SiO2 on the polar faces of Al0.25Ga0.75N, Ga dangling bond (backed by three N) with Si in place of the Ga (charge +1; spin moment 1 μB; 0.8 Å into the Al0.25Ga0.75N from the interface at the metal face (0001) of Al0.25Ga0.75N; nearest its centre are Si at 0.0 Å, N at 1.8 Å and N at 1.8 Å) in a stack | PBEsol on HSE06 geometries (remark: atoms' shifts narrowly missed their lab check; one small model of the interface) | initial-state N 1s binding-energy shift caused by the defect (mean over 2 atoms 1.8 Å from the defect's centre, the lower in value of 2 sorts there): 1.01 eV | initial-state N 1s binding-energy shift caused by the defect (one atom 1.8 Å from the defect's centre, the higher in value of 2 sorts there): 1.10 eV | initial-state Ga 2p binding-energy shift caused by the defect (mean over 4 atoms 3.1 Å from the defect's centre): 0.62 eV | initial-state N 1s binding-energy shift caused by the defect (one atom 3.1 Å from the defect's centre): 0.45 eV | initial-state Al 2p binding-energy shift caused by the defect (one atom 3.1 Å from the defect's centre): 0.64 eV | initial-state Ga 2p binding-energy shift caused by the defect (one atom 3.2 Å from the defect's centre, the lower in value of 2 sorts there): 0.66 eV
Si3N4 on Si(001), N vacancy (charge -1; 3.2 Å into the amorphous Si3N4 from the interface; nearest its centre are Si at 0.8 Å, Si at 1.7 Å and Si at 2.3 Å) in a stack | PBEsol on HSE06 geometries (remark: atoms' shifts narrowly missed their lab check; one small model of the interface) | initial-state N 1s binding-energy shift caused by the defect (one atom 2.7 Å from the defect's centre): -0.10 eV | initial-state Si 2p binding-energy shift caused by the defect (one atom 2.8 Å from the defect's centre): -0.41 eV | initial-state N 1s binding-energy shift caused by the defect (one atom 2.9 Å from the defect's centre): -0.32 eV | initial-state N 1s binding-energy shift caused by the defect (one atom 3.0 Å from the defect's centre, the lower in value of 2 sorts there): -0.43 eV | initial-state N 1s binding-energy shift caused by the defect (one atom 3.0 Å from the defect's centre, the higher in value of 2 sorts there): -0.12 eV | initial-state Si 2p binding-energy shift caused by the defect (one atom 3.0 Å from the defect's centre): -0.22 eV
Al2O3/GaN(0001), Ga vacancy (charge +3; 3.4 Å into the GaN from the interface at the Ga face (0001) of GaN; nearest its centre are N at 0.6 Å, N at 1.7 Å and N at 1.7 Å) in a stack | PBEsol on HSE06 geometries (remark: atoms' shifts narrowly missed their lab check; one small model of the interface; the glass has partly ordered; includes a wider rearrangement of the stack; atoms move off their sites) | initial-state N 1s binding-energy shift caused by the defect (one atom 0.6 Å from the defect's centre): 4.02 eV | initial-state N 1s binding-energy shift caused by the defect (mean over 2 atoms 1.7 Å from the defect's centre): 2.33 eV | initial-state N 1s binding-energy shift caused by the defect (one atom 2.0 Å from the defect's centre): -0.15 eV | initial-state O 1s binding-energy shift caused by the defect (one atom 2.8 Å from the defect's centre): 2.09 eV | initial-state Ga 2p binding-energy shift caused by the defect (one atom 3.0 Å from the defect's centre, the lower in value of 2 sorts there): 0.26 eV | initial-state Ga 2p binding-energy shift caused by the defect (one atom 3.0 Å from the defect's centre, the higher in value of 2 sorts there): 1.13 eV
Si2N2O on Si(001), O vacancy (charge 0; 2.8 Å into the amorphous Si2N2O from the interface; nearest its centre are Si at 1.3 Å, Si at 1.4 Å and O at 2.3 Å) in a stack | PBEsol on HSE06 geometries (remark: atoms' shifts narrowly missed their lab check; one small model of the interface) | initial-state N 1s binding-energy shift caused by the defect (one atom 2.7 Å from the defect's centre): -0.02 eV | initial-state N 1s binding-energy shift caused by the defect (one atom 2.8 Å from the defect's centre): 0.11 eV | initial-state Si 2p binding-energy shift caused by the defect (one atom 3.0 Å from the defect's centre): -0.04 eV | initial-state N 1s binding-energy shift caused by the defect (one atom 3.2 Å from the defect's centre): 0.00 eV | initial-state Si 2p binding-energy shift caused by the defect (one atom 3.4 Å from the defect's centre): -0.17 eV | initial-state N 1s binding-energy shift caused by the defect (one atom 3.4 Å from the defect's centre, the lower in value of 2 sorts there): -0.12 eV